{"formula": "NpAg3I2Br6", "sg": "C2/m, No. 12", "xc": "r2SCAN+U", "density of states at the Fermi energy [per eV per atom]": 0.48}
{"formula": "VAg5S4Cl2", "sg": "Amm2, No. 38", "xc": "r2SCAN shifted to the HSE06 gap", "refractive index n (λ → ∞)": 2.87, "ε∞": 8.22, "index of refraction at 589 nm": 3.54, "birefringence in the long-wavelength limit": 0.303, "birefringence value (Δn) at λ = 589 nm": 0.578, "photon energy at which the direct absorption coefficient reaches 1 μm⁻¹ [eV]": 1.25}
{"formula": "In2Ba2O5", "sg": "I-42m, No. 121", "xc": "r2SCAN + spin-orbit coupling", "spin splitting of the valence band [meV]": 7, "spin-splitting parameter α of the valence band [eV Å]": 0.10, "conduction band spin-splitting energy [meV]": 0.00}
{"formula": "BaYCuTe3", "sg": "P21/m", "xc": "r2SCAN+rVV10 shifted to the HSE06 gap", "calculated absorption threshold measured from the band-gap energy [eV]": 0.93, "photon energy at which the direct absorption coefficient reaches 10 μm⁻¹ [eV]": 2.70, "α at 589 nm (direct transitions only) [per μm]": 1.2, "limiting efficiency of a 0.5-micrometre-thick solar cell based on the direct absorption spectrum [%]": 13.7}